Simulation summary

A surface Si atom (bonded to 3 Si, and to O of the adsorbate; 0.4 Å below the adsorbate-free surface's top heavy atom) beside intact adsorbed CO2 on clean Si(100)-p(2×2) with buckled dimers (at a coverage of 0.85/nm²) was studied in r2SCAN+rVV10, where its minimum Si–Si bond length equals 2.33 Å, its length of the longest silicon–silicon bond equals 2.34 Å and its length of the Si-O bond to the adsorbed species equals 1.73 Å.